DFT results

The reaction Mo(NMe2)3* + H2 → MoH(NMe2)2* + HNMe2 on amorphous Si3N4 with 4.3 NH2 and 4.3 NH per nm², carrying the product of N-H* + Mo(NMe2)4 → N-Mo(NMe2)3* + HNMe2 (lateral cell area 1.16 nm², under 10 Pa of gas) was studied in transition-state theory on HSE06-D3(BJ)//r2SCAN+rVV10 (remark: not checked against measurements; a structure isn't fully relaxed; its edge-sharing tetrahedra may be unusually reactive; one patch of a glass that a learned potential made; the reference surface relaxed to a lower form; the slab has a lower form), where its log10 of net reaction events per site per second at 150 °C, disregarding competing reactions equals -10.1, its log10 of net reaction events per site per second at 250 °C, disregarding competing reactions equals -7.7, its log10 of net reaction events per site per second at 350 °C, disregarding competing reactions equals -6.1 and its log10 of net reaction events per site per second at 450 °C, disregarding competing reactions equals -4.9.